Pt2LaSrAs2 (space group P-3m1, #164), (11-20)-oriented surface, 4.3 Å film by r²SCAN → work function φ 3.56 eV